Relaxed structures from a DFT study of these cases:
- a Ga dangling bond (backed by three N) with added SH near the interface of SiO2 on the polar faces of GaN
- a Ga dangling bond (backed by three N) near the interface of SiO2 on the polar faces of GaN

They can include metastable forms and reference structures, such as a clean host or a free molecule. Learned potentials proposed many of the starting structures, and made any amorphous part.

A periodic cell (Ga79H6N75O73SSi33, charge +1, net moment 1 μB), relaxed in r2SCAN:
267
Lattice="11.4786 0 0 -0.4415 11.4701 0 0.483 -0.349 25.1699" pbc="T T T"
N 2.304 8.868 0.433
N 8.463 7.226 0.51
N 4.602 11.132 0.591
N 9.386 4.205 0.699
N 6.255 4.905 0.739
N 3.228 5.757 0.713
N 0.12 6.5 0.716
N 5.417 8.034 0.679
N 1.896 0.484 0.849
N 1.017 3.495 0.846
N 10.716 9.584 0.822
N 7.729 10.371 0.834
N 10.322 1.208 0.902
N 7.203 1.946 0.885
N 4.119 2.748 0.959
Ga 10.258 7.758 1.246
Ga 4.078 9.369 1.204
Ga 3.731 0.906 1.329
Ga 8.019 5.455 1.26
Ga 1.884 7.083 1.254
Ga 7.203 8.57 1.319
Ga 1.034 10.112 1.312
Ga 6.766 0.133 1.367
Ga 8.982 2.452 1.421
Ga 2.771 4.021 1.43
Ga 11.126 4.761 1.357
Ga 5.005 6.226 1.361
Ga 0.571 1.729 1.488
Ga 5.891 3.209 1.513
Ga 9.46 10.909 1.482
N 1.906 7.07 3.241
N 10.258 7.802 3.243
N 4.101 9.339 3.212
N 6.764 0.145 3.334
N 3.695 0.914 3.316
N 11.154 4.75 3.322
N 8.068 5.522 3.257
N 4.997 6.281 3.308
N 7.198 8.56 3.278
N 1.03 10.09 3.278
N 0.594 1.705 3.412
N 8.96 2.463 3.377
N 5.885 3.216 3.431
N 2.779 4.004 3.369
N 9.426 10.868 3.41
Ga 1.928 0.402 3.935
Ga 3.226 5.802 3.934
Ga 0.129 6.553 3.888
Ga 8.515 7.287 3.931
Ga 5.422 8.074 3.913
Ga 2.361 8.835 3.918
Ga 10.748 9.566 3.938
Ga 4.558 11.101 3.942
Ga 10.295 1.196 3.998
Ga 7.204 1.922 3.998
Ga 4.102 2.701 3.979
Ga 1.01 3.501 3.984
Ga 9.38 4.262 3.951
Ga 6.324 5.023 3.97
Ga 7.644 10.341 3.959
N 1.919 0.403 5.89
N 10.297 1.191 5.944
N 7.198 1.937 5.943
N 4.11 2.714 5.935
N 1.014 3.492 5.928
N 9.379 4.265 5.912
N 6.316 5.029 5.928
N 3.244 5.8 5.89
N 0.14 6.559 5.873
N 8.518 7.302 5.908
N 5.439 8.072 5.897
N 2.369 8.839 5.889
N 10.755 9.586 5.903
N 7.647 10.348 5.923
N 4.566 11.107 5.913
Ga 3.674 0.913 6.523
Ga 0.606 1.679 6.516
Ga 8.962 2.468 6.538
Ga 5.889 3.238 6.543
Ga 2.791 4.021 6.505
Ga 11.153 4.773 6.493
Ga 1.915 7.058 6.509
Ga 10.283 7.819 6.531
Ga 1.04 10.103 6.534
Ga 9.421 10.862 6.53
Ga 6.77 0.154 6.563
Ga 8.065 5.531 6.58
Ga 4.999 6.298 6.569
Ga 7.197 8.577 6.559
Ga 4.128 9.334 6.563
N 11.146 4.769 8.449
N 6.783 0.165 8.528
N 3.676 0.923 8.476
N 0.631 1.671 8.471
N 8.96 2.465 8.479
N 5.896 3.25 8.503
N 2.785 4.037 8.451
N 1.929 7.054 8.468
N 10.273 7.834 8.514
N 7.201 8.589 8.537
N 1.054 10.11 8.504
N 9.438 10.873 8.487
N 8.05 5.527 8.561
N 5.006 6.295 8.556
N 4.141 9.335 8.552
Ga 4.104 2.735 9.016
Ga 1.015 3.484 8.982
Ga 0.16 6.549 9.03
Ga 10.316 1.211 9.067
Ga 7.205 1.964 9.149
Ga 9.39 4.231 9.116
Ga 2.351 8.82 9.134
Ga 10.771 9.632 9.121
Ga 4.565 11.156 9.121
Ga 1.944 0.409 9.181
Ga 6.287 5.004 9.247
Ga 3.236 5.789 9.172
Ga 8.496 7.308 9.163
Ga 5.469 8.055 9.217
Ga 7.689 10.374 9.17
N 4.061 2.774 10.912
N 0.937 3.538 10.927
N 10.341 1.241 10.973
N 0.153 6.576 10.968
N 7.185 1.974 11.111
N 9.384 4.216 11.064
N 2.382 8.799 11.097
N 10.821 9.612 11.129
N 7.755 10.398 11.117
N 4.547 11.182 11.106
N 1.976 0.398 11.197
N 3.226 5.767 11.151
N 8.5 7.31 11.188
N 6.256 4.989 11.289
N 5.482 8.068 11.258
Ga 10.3 7.831 11.399
Ga 11.127 4.811 11.522
Ga 4.135 9.379 11.492
Ga 2.726 3.962 11.58
Ga 6.811 0.178 11.722
Ga 3.75 1.079 11.747
Ga 0.586 1.671 11.682
Ga 8.982 2.42 11.744
Ga 5.778 3.137 11.74
Ga 9.538 10.954 11.72
Ga 8.073 5.471 11.768
Ga 1.893 7.039 11.798
Ga 7.258 8.672 11.915
Ga 1.104 10.078 11.887
Ga 4.937 6.285 11.997
O 4.896 2.101 13.202
O 10.759 -0.008 13.329
S 1.642 2.889 13.333
H 1.663 6.865 13.316
O 11.04 5.449 13.384
O 6.141 11.278 13.448
O 9.004 1.961 13.5
O 8.443 5.197 13.511
O 1.406 9.655 13.621
H 0.397 5.864 13.69
O 7.397 8.96 13.709
O 4.725 6.275 13.819
Si 9.777 0.813 14.354
Si 9.717 5.335 14.434
Si 6.985 10.35 14.461
Si 4.958 2.419 14.822
O 6.094 3.588 14.936
O 3.125 8.032 14.918
Si 2.314 9.442 14.926
O 3.442 10.622 14.925
O 8.305 11.176 14.961
Si 3.86 6.607 15.153
O 3.492 2.949 15.3
O 10.027 4.077 15.34
O 2.678 5.452 15.311
O 9.743 6.706 15.295
O 10.645 1.53 15.535
O 5.346 1.155 15.73
O 5.955 10.159 15.713
Si 2.477 4 16.029
O 7.47 5.725 16.006
Si 4.617 11.041 15.974
O 0.956 3.436 16.06
Si 10.88 2.997 16.185
Si 6.821 4.228 16.244
O 1.457 9.509 16.277
Si 8.597 6.85 16.449
O 4.718 6.674 16.564
O 8.226 8.422 16.629
O 7.881 3.161 16.821
O 10.454 9.867 16.889
O 5.671 4.406 17.368
Si 0.455 9.577 17.519
Si 8.978 9.587 17.505
O 4.083 10.789 17.474
O 2.881 4.124 17.551
O 10.309 3.051 17.708
O 8.03 10.881 17.735
Si 5.28 5.891 17.906
O 9.165 6.369 17.884
Si 8.746 3.059 18.201
O 0.494 8.158 18.325
O 0.906 10.785 18.519
O 6.644 6.426 18.654
Si 4.758 -0.211 19.011
O 8.414 1.711 19
Si 2.8 4.855 18.974
O 4.133 5.79 19.041
O 9.323 9.096 19.016
Si 7.904 0.183 19.065
O 1.481 5.778 19.104
Si 8.153 5.919 19.082
O 6.316 0.137 19.152
O 8.322 4.304 19.161
O 3.935 1.167 19.264
Si 0.98 7.245 19.578
O 2.808 3.63 20.002
O 3.885 10.039 19.999
Si 1.126 -0.184 20.058
O 1.619 1.332 20.341
Si 3.078 2.071 20.313
O 2.255 7.956 20.264
Si 9.39 10.026 20.355
O 8.043 10.911 20.392
O 10.595 11.104 20.388
O 8.602 6.587 20.472
O 11.239 7.014 20.637
Si 2.779 9.324 20.949
O 1.521 10.337 21.061
Si 9.796 7.304 21.303
O 9.566 8.898 21.48
O 3.949 2.181 21.667
O 5.358 0.041 22.314
O 3.221 8.929 22.467
Si 4.841 1.476 22.796
O 9.678 6.724 22.837
O 5.74 8.964 23.387
O 4.924 4.472 23.503
O 11.082 4.577 23.539
O 1.102 7.66 23.518
O 6.056 2.242 23.56
O 9.776 2.229 23.623
O 8.372 4.418 23.629
O 2.333 5.059 23.556
O 1.133 1.208 23.731
O 6.985 6.568 23.651
O 7.8 -0.24 23.795
O 4.287 6.918 23.794
O 8.34 8.642 23.811
Si 2.275 8.71 23.784
Ga 5.614 10.703 23.756
O 9.927 10.66 23.815
Ga 0.762 5.904 23.919
Si 8.539 7.056 23.938
O 1.635 10.212 23.88
O 3.716 1.029 23.95
Si 9.799 3.771 24.041
Ga 6.612 4.01 23.952
Ga 10.867 0.902 24.093
Si 3.784 5.393 24.082
Si 5.746 7.567 24.075
Si 8.459 10.176 24.229
Si 2.319 0.291 24.257
H 7.657 1.566 25.028
H 1.508 3.097 24.992
H 11.145 9.354 24.975
H 4.682 2.43 25.113

A periodic cell (Ga79H6N75O73SSi33, charge -1, net moment 1 μB), relaxed in r2SCAN:
267
Lattice="11.4786 0 0 -0.4415 11.4701 0 0.483 -0.349 25.1699" pbc="T T T"
N 2.289 8.877 0.424
N 8.45 7.233 0.497
N 4.589 11.134 0.582
N 9.369 4.211 0.68
N 6.241 4.909 0.724
N 3.215 5.762 0.694
N 0.105 6.507 0.697
N 5.403 8.038 0.666
N 1.878 0.489 0.841
N 1.001 3.5 0.831
N 10.699 9.589 0.81
N 7.714 10.376 0.817
N 10.306 1.215 0.888
N 7.187 1.951 0.872
N 4.102 2.753 0.945
Ga 1.869 7.087 1.248
Ga 10.243 7.763 1.244
Ga 4.065 9.372 1.207
Ga 3.715 0.91 1.327
Ga 8.004 5.462 1.257
Ga 7.189 8.575 1.317
Ga 1.015 10.117 1.315
Ga 6.753 0.138 1.368
Ga 8.965 2.458 1.416
Ga 2.755 4.026 1.423
Ga 11.11 4.768 1.35
Ga 4.99 6.23 1.357
Ga 0.554 1.736 1.486
Ga 5.874 3.214 1.508
Ga 9.444 10.914 1.477
N 8.046 5.527 3.241
N 1.889 7.072 3.222
N 10.239 7.806 3.226
N 4.084 9.34 3.2
N 6.747 0.148 3.322
N 3.678 0.916 3.301
N 11.134 4.755 3.304
N 4.979 6.283 3.292
N 7.18 8.564 3.264
N 1.012 10.093 3.268
N 0.576 1.709 3.399
N 8.94 2.466 3.36
N 5.867 3.221 3.417
N 2.762 4.008 3.352
N 9.407 10.872 3.394
Ga 1.911 0.405 3.939
Ga 9.359 4.266 3.948
Ga 3.208 5.806 3.936
Ga 0.112 6.559 3.888
Ga 8.498 7.29 3.933
Ga 5.406 8.073 3.917
Ga 2.342 8.836 3.919
Ga 10.729 9.569 3.941
Ga 4.54 11.103 3.943
Ga 10.276 1.199 3.998
Ga 7.185 1.927 4
Ga 4.084 2.704 3.981
Ga 0.992 3.506 3.982
Ga 6.304 5.026 3.976
Ga 7.627 10.343 3.963
N 0.121 6.568 5.85
N 1.9 0.404 5.878
N 10.275 1.192 5.929
N 7.175 1.94 5.931
N 4.089 2.714 5.921
N 0.992 3.498 5.909
N 9.351 4.267 5.891
N 6.291 5.031 5.921
N 3.224 5.803 5.876
N 8.498 7.304 5.894
N 5.421 8.067 5.88
N 2.348 8.837 5.871
N 10.735 9.588 5.889
N 7.628 10.348 5.911
N 4.546 11.106 5.895
Ga 3.658 0.911 6.532
Ga 0.584 1.685 6.519
Ga 8.941 2.47 6.54
Ga 2.77 4.024 6.511
Ga 11.126 4.784 6.486
Ga 1.895 7.058 6.524
Ga 10.262 7.821 6.539
Ga 1.023 10.1 6.541
Ga 9.403 10.862 6.537
Ga 6.749 0.154 6.568
Ga 5.865 3.241 6.558
Ga 8.041 5.534 6.588
Ga 4.973 6.3 6.593
Ga 7.173 8.575 6.571
Ga 4.108 9.329 6.566
N 2.763 4.034 8.435
N 11.106 4.789 8.406
N 6.764 0.164 8.511
N 3.664 0.915 8.469
N 0.604 1.679 8.452
N 8.936 2.465 8.466
N 5.868 3.252 8.505
N 8.019 5.533 8.549
N 1.907 7.048 8.463
N 10.248 7.837 8.501
N 7.174 8.586 8.527
N 4.122 9.323 8.511
N 1.037 10.104 8.49
N 9.423 10.872 8.478
N 4.973 6.293 8.56
Ga 4.071 2.733 9.03
Ga 0.973 3.513 8.987
Ga 0.135 6.55 9.05
Ga 10.295 1.212 9.072
Ga 9.368 4.238 9.115
Ga 10.758 9.627 9.134
Ga 4.549 11.115 9.14
Ga 1.919 0.408 9.165
Ga 7.18 1.962 9.157
Ga 3.204 5.778 9.205
Ga 8.47 7.311 9.18
Ga 2.354 8.818 9.171
Ga 7.669 10.37 9.167
Ga 6.261 5.01 9.271
Ga 5.428 8.065 9.265
N 4.023 2.758 10.928
N 0.906 3.547 10.87
N 10.325 1.235 10.974
N 9.352 4.21 11.034
N 0.122 6.57 10.971
N 7.167 1.976 11.107
N 2.366 8.788 11.077
N 10.802 9.61 11.127
N 7.739 10.395 11.1
N 4.56 11.145 11.076
N 1.952 0.403 11.165
N 3.188 5.728 11.178
N 8.486 7.309 11.19
N 5.471 8.045 11.233
N 6.239 4.978 11.3
Ga 10.289 7.824 11.424
Ga 3.761 1.006 11.637
Ga 0.583 1.74 11.62
Ga 2.641 3.913 11.61
Ga 11.106 4.803 11.568
Ga 6.785 0.168 11.695
Ga 8.967 2.428 11.741
Ga 9.521 10.948 11.727
Ga 5.749 3.133 11.76
Ga 8.067 5.46 11.794
Ga 1.861 7.045 11.835
Ga 7.217 8.666 11.9
Ga 4.102 9.352 11.885
Ga 1.117 10.058 11.867
Ga 4.91 6.294 11.99
O 4.899 2.168 13.231
H 1.667 6.949 13.341
O 10.693 -0.065 13.357
O 11.154 5.12 13.372
O 6.657 -0.057 13.457
O 9.053 2.007 13.508
S 1.675 2.584 13.459
O 8.483 5.221 13.528
O 1.394 9.722 13.635
H 0.796 3.612 13.659
O 7.416 9.043 13.682
O 4.73 6.303 13.827
Si 9.868 5.271 14.339
Si 9.78 0.834 14.367
Si 6.997 10.419 14.45
Si 5.013 2.47 14.841
O 6.188 3.603 14.934
Si 2.326 9.485 14.916
O 3.151 8.086 14.982
O 3.412 10.7 14.981
O 8.292 11.24 15.035
Si 3.88 6.653 15.16
O 9.839 6.669 15.222
O 3.607 3.042 15.407
O 10.002 4.1 15.432
O 2.711 5.499 15.368
O 10.688 1.554 15.529
O 5.39 1.193 15.747
O 5.947 10.184 15.684
O 7.526 5.743 16.024
Si 4.632 11.086 15.974
O 0.989 3.482 16.074
Si 2.519 4.045 16.064
Si 10.912 3.021 16.194
Si 6.89 4.247 16.242
O 1.461 9.534 16.278
Si 8.715 6.826 16.38
O 4.769 6.716 16.567
O 8.327 8.404 16.592
O 7.91 3.157 16.859
O 10.476 9.942 16.934
O 5.721 4.433 17.357
Si 0.483 9.622 17.522
Si 8.996 9.586 17.497
O 4.141 10.831 17.497
O 2.876 4.146 17.605
O 10.366 3.023 17.738
O 8.009 10.852 17.758
Si 5.341 5.92 17.885
O 9.246 6.369 17.853
Si 8.802 3.06 18.212
O 0.512 8.213 18.357
O 0.964 10.825 18.525
O 6.707 6.443 18.648
Si 4.79 -0.16 19.024
O 8.47 1.711 19.02
Si 2.854 4.908 19
O 4.198 5.826 19.038
Si 8.222 5.934 19.041
O 9.332 9.093 19.017
Si 7.93 0.194 19.079
O 1.542 5.841 19.146
O 6.343 0.199 19.208
O 8.392 4.319 19.166
O 3.951 1.211 19.279
Si 1.014 7.299 19.598
Si 1.154 -0.131 20.048
O 3.919 10.09 20.02
O 2.861 3.695 20.052
O 1.618 1.4 20.317
Si 3.089 2.122 20.315
O 2.272 8.032 20.292
Si 9.419 10.032 20.344
O 8.656 6.604 20.444
O 8.074 10.918 20.405
O 10.626 11.113 20.37
O 11.282 7.039 20.664
Si 2.806 9.396 20.97
O 1.566 10.433 21.081
Si 9.825 7.32 21.298
O 9.604 8.915 21.481
O 3.937 2.188 21.687
O 5.36 0.046 22.314
O 3.228 8.986 22.493
Si 4.832 1.473 22.802
O 9.678 6.735 22.831
O 5.747 8.967 23.374
O 4.917 4.486 23.483
O 11.07 4.583 23.522
O 2.325 5.065 23.537
O 1.112 7.661 23.495
O 6.038 2.247 23.568
O 9.772 2.238 23.599
O 8.358 4.415 23.604
O 6.981 6.578 23.639
O 1.123 1.218 23.717
O 7.788 -0.233 23.781
O 4.28 6.926 23.775
Si 2.263 8.726 23.788
O 8.339 8.654 23.79
Ga 5.603 10.702 23.762
O 9.914 10.673 23.8
O 3.704 1.01 23.946
Ga 6.6 4.018 23.949
Ga 0.753 5.909 23.908
Si 8.535 7.069 23.927
O 1.588 10.214 23.882
Si 9.787 3.778 24.027
Ga 10.857 0.911 24.088
Si 3.775 5.401 24.068
Si 5.738 7.572 24.066
Si 8.448 10.186 24.218
Si 2.298 0.29 24.253
H 7.638 1.568 25.016
H 1.492 3.099 24.978
H 11.133 9.362 24.963
H 4.67 2.434 25.1

A periodic cell (Ga79H6N75O73SSi33), relaxed in r2SCAN:
267
Lattice="11.4786 0 0 -0.4415 11.4701 0 0.483 -0.349 25.1699" pbc="T T T"
N 2.292 8.876 0.431
N 8.452 7.231 0.501
N 4.591 11.136 0.588
N 9.372 4.21 0.69
N 6.243 4.909 0.733
N 3.217 5.761 0.704
N 0.108 6.506 0.706
N 5.406 8.038 0.673
N 1.881 0.488 0.847
N 1.004 3.499 0.839
N 10.702 9.589 0.817
N 7.716 10.375 0.826
N 10.308 1.214 0.895
N 7.19 1.95 0.881
N 4.106 2.752 0.954
Ga 10.245 7.762 1.242
Ga 4.067 9.373 1.206
Ga 3.718 0.91 1.329
Ga 8.007 5.461 1.257
Ga 1.872 7.087 1.25
Ga 7.191 8.573 1.317
Ga 1.019 10.116 1.315
Ga 6.755 0.137 1.368
Ga 8.968 2.457 1.419
Ga 2.758 4.025 1.425
Ga 11.113 4.766 1.352
Ga 4.992 6.23 1.359
Ga 0.557 1.734 1.488
Ga 5.877 3.214 1.512
Ga 9.447 10.914 1.479
N 8.051 5.525 3.248
N 1.893 7.071 3.232
N 10.242 7.804 3.233
N 4.088 9.34 3.209
N 6.751 0.147 3.33
N 3.681 0.916 3.312
N 11.139 4.752 3.311
N 4.983 6.283 3.302
N 7.184 8.562 3.272
N 1.016 10.092 3.275
N 0.579 1.707 3.406
N 8.945 2.464 3.369
N 5.871 3.219 3.426
N 2.765 4.006 3.359
N 9.411 10.871 3.402
Ga 1.913 0.404 3.938
Ga 9.364 4.264 3.948
Ga 3.213 5.803 3.935
Ga 0.115 6.556 3.886
Ga 8.501 7.287 3.93
Ga 5.41 8.073 3.917
Ga 2.347 8.835 3.918
Ga 10.732 9.567 3.937
Ga 4.544 11.102 3.943
Ga 10.28 1.198 4
Ga 7.189 1.925 4
Ga 4.087 2.704 3.981
Ga 0.996 3.504 3.982
Ga 6.309 5.025 3.974
Ga 7.63 10.341 3.962
N 1.902 0.403 5.888
N 10.28 1.19 5.939
N 7.18 1.937 5.939
N 4.093 2.715 5.93
N 0.998 3.494 5.916
N 9.358 4.264 5.899
N 6.298 5.029 5.927
N 3.23 5.798 5.884
N 0.125 6.562 5.858
N 8.502 7.301 5.899
N 5.426 8.067 5.895
N 2.355 8.837 5.882
N 10.737 9.585 5.893
N 7.632 10.346 5.919
N 4.551 11.105 5.908
Ga 3.66 0.913 6.524
Ga 0.588 1.686 6.523
Ga 8.947 2.469 6.54
Ga 2.77 4.021 6.515
Ga 11.133 4.776 6.489
Ga 1.899 7.054 6.511
Ga 10.267 7.817 6.533
Ga 1.022 10.099 6.532
Ga 9.408 10.859 6.534
Ga 6.756 0.153 6.566
Ga 5.872 3.238 6.553
Ga 8.049 5.531 6.586
Ga 4.981 6.294 6.582
Ga 7.184 8.573 6.566
Ga 4.113 9.33 6.564
N 11.118 4.776 8.418
N 6.769 0.162 8.525
N 3.666 0.92 8.47
N 0.611 1.68 8.466
N 8.942 2.462 8.472
N 5.875 3.248 8.507
N 2.764 4.034 8.45
N 1.916 7.045 8.458
N 10.255 7.83 8.501
N 7.188 8.582 8.538
N 4.128 9.328 8.543
N 1.032 10.101 8.492
N 9.424 10.865 8.484
N 8.029 5.528 8.555
N 4.985 6.288 8.565
Ga 4.08 2.736 9.023
Ga 0.978 3.508 9.016
Ga 0.141 6.542 9.035
Ga 10.298 1.206 9.068
Ga 9.377 4.234 9.122
Ga 2.333 8.81 9.132
Ga 10.753 9.616 9.135
Ga 4.553 11.147 9.117
Ga 1.923 0.405 9.159
Ga 7.19 1.963 9.156
Ga 3.212 5.78 9.195
Ga 8.488 7.302 9.182
Ga 5.456 8.048 9.224
Ga 7.676 10.368 9.175
Ga 6.275 5.001 9.266
N 4.04 2.759 10.925
N 0.918 3.538 10.921
N 0.151 6.568 10.945
N 10.323 1.223 10.97
N 9.363 4.207 11.043
N 7.166 1.968 11.111
N 2.368 8.787 11.078
N 10.803 9.59 11.136
N 7.74 10.39 11.116
N 4.544 11.163 11.102
N 1.961 0.385 11.153
N 3.201 5.736 11.177
N 8.492 7.303 11.197
N 6.243 4.981 11.296
N 5.471 8.059 11.258
Ga 10.305 7.792 11.443
Ga 4.113 9.357 11.488
Ga 0.579 1.698 11.624
Ga 2.67 3.921 11.574
Ga 11.113 4.81 11.599
Ga 6.805 0.174 11.724
Ga 3.733 1.046 11.7
Ga 8.975 2.427 11.739
Ga 9.527 10.941 11.733
Ga 5.763 3.134 11.76
Ga 8.073 5.452 11.806
Ga 1.856 7.019 11.842
Ga 7.252 8.663 11.924
Ga 1.096 10.067 11.861
Ga 4.918 6.271 12.004
O 4.893 2.136 13.223
O 11.082 5.347 13.331
H 1.69 6.993 13.349
O 10.706 -0.062 13.358
S 1.547 2.61 13.446
O 6.575 -0.167 13.455
O 8.998 1.961 13.491
O 8.423 5.207 13.546
O 1.463 9.758 13.607
O 7.397 8.996 13.712
O 4.752 6.313 13.827
H 2.117 1.601 14.13
Si 9.827 5.331 14.33
Si 9.768 0.826 14.362
Si 6.981 10.38 14.471
Si 4.988 2.474 14.838
O 6.139 3.625 14.92
O 3.191 8.11 14.918
Si 2.342 9.495 14.92
O 3.432 10.712 14.959
O 8.277 11.222 15.004
Si 3.888 6.662 15.156
O 9.778 6.71 15.227
O 3.545 3.025 15.341
O 2.712 5.514 15.335
O 10.014 4.117 15.365
O 10.666 1.563 15.514
O 5.945 10.184 15.72
O 5.378 1.207 15.751
Si 2.496 4.063 16.038
O 7.479 5.772 16.018
Si 4.632 11.097 15.989
O 0.98 3.483 16.081
Si 10.896 3.044 16.162
Si 6.858 4.271 16.228
O 1.469 9.531 16.266
Si 8.664 6.856 16.39
O 4.749 6.735 16.569
O 8.284 8.434 16.602
O 7.891 3.184 16.823
O 10.48 9.918 16.907
O 5.693 4.445 17.346
Si 0.481 9.608 17.516
Si 8.999 9.599 17.495
O 4.107 10.837 17.494
O 2.893 4.169 17.568
O 10.337 3.055 17.699
O 8.038 10.883 17.743
O 9.211 6.39 17.849
Si 5.32 5.931 17.89
Si 8.777 3.081 18.185
O 0.518 8.196 18.335
O 0.952 10.813 18.517
O 6.682 6.455 18.65
Si 4.788 -0.172 19.028
O 8.443 1.734 18.993
Si 2.841 4.903 18.982
O 4.177 5.834 19.038
Si 8.197 5.946 19.043
O 9.341 9.109 19.013
Si 7.933 0.208 19.064
O 8.364 4.331 19.147
O 1.522 5.824 19.134
O 6.345 0.173 19.176
O 3.962 1.202 19.288
Si 1.005 7.287 19.588
Si 1.155 -0.141 20.046
O 2.856 3.68 20.019
O 3.921 10.072 20.014
O 1.623 1.388 20.314
Si 3.09 2.115 20.315
O 2.266 8.015 20.281
Si 9.416 10.043 20.345
O 8.639 6.61 20.444
O 8.077 10.94 20.393
O 10.628 11.116 20.377
O 11.267 7.046 20.651
Si 2.803 9.377 20.962
O 1.566 10.417 21.072
Si 9.813 7.326 21.294
O 9.585 8.921 21.479
O 3.932 2.198 21.69
O 5.356 0.053 22.313
O 3.226 8.971 22.486
Si 4.829 1.481 22.803
O 9.675 6.738 22.827
O 5.741 8.97 23.383
O 4.918 4.486 23.491
O 11.071 4.584 23.532
O 2.325 5.063 23.547
O 1.107 7.663 23.505
O 6.039 2.249 23.573
O 9.769 2.237 23.611
O 8.361 4.422 23.619
O 6.978 6.577 23.644
O 1.124 1.217 23.727
O 7.789 -0.232 23.79
O 4.277 6.928 23.786
Si 2.266 8.722 23.787
O 8.335 8.651 23.8
Ga 5.603 10.708 23.757
O 9.916 10.67 23.81
Ga 0.754 5.91 23.912
Si 8.534 7.066 23.927
O 1.601 10.214 23.885
O 3.706 1.016 23.953
Si 9.788 3.778 24.034
Ga 6.601 4.019 23.952
Ga 10.857 0.91 24.089
Si 3.775 5.401 24.074
Si 5.737 7.573 24.07
Si 8.448 10.184 24.223
Si 2.303 0.291 24.257
H 7.641 1.569 25.025
H 1.495 3.097 24.985
H 11.135 9.361 24.97
H 4.674 2.433 25.109
